Calculated properties

Q: What does DFT-LDA give for monoclinic LaYO3 (Cm) (-1% biaxial strain in the (001) plane)?
A: The energy relative to the unstrained structure is 2.581 meV per atom and the mean in-plane stress σ_∥ (positive = tensile) is -2.656 GPa.

Task: estimate the MS2 result for wurtzite ZnS (P6_3mc) (+0.5% uniaxial strain along [0001]).
Answer: energy relative to the unstrained structure 0.130 meV per atom and uniaxial tensile stress (negative in compression) 0.616 GPa

Task: estimate the rigid-ion Morse (force field) result for BaTiO3 (C2221) (+0.8% biaxial strain in the (001) plane) (remark: doubtful).
Answer: energy relative to the unstrained structure 1.650 meV per atom and mean in-plane stress σ_∥ (positive = tensile) 2.448 GPa

Task: estimate the PET-OMAD-S+D3(BJ) (machine-learned potential) result for monoclinic Ga3AlN4 (Pm) (+1.2% uniaxial strain along [010]).
Answer: energy relative to the unstrained structure 1.384 meV per atom and uniaxial tensile stress (negative in compression) 3.341 GPa

Q: What does MACE-MPA-0 (machine-learned potential) give for WMoN2 (Pmm2) (-1% uniaxial strain along [001])?
A: The energy relative to the unstrained structure is 1.599 meV per atom and the uniaxial tensile stress (negative in compression) is -5.258 GPa.

Task: estimate the DFT (PBE) result for rhombohedral Hf3ZrN4 (R-3m) (+3% biaxial strain in the (10-10) plane) (remark: doubtful).
Answer: energy relative to the unstrained structure 30.52 meV per atom

Task: estimate the r2SCAN meta-GGA result for PbSnTe2 (P4/mmm) (+0.8% uniaxial strain along [001]).
Answer: energy relative to the unstrained structure 0.719 meV per atom and uniaxial tensile stress (negative in compression) 0.885 GPa

Q: What does MACE-MPA-0 (machine-learned potential) give for Cd4S3Se (Pmm2) (+0.8% biaxial strain in the (001) plane)?
A: The energy relative to the unstrained structure is 0.368 meV per atom and the mean in-plane stress σ_∥ (positive = tensile) is 0.267 GPa.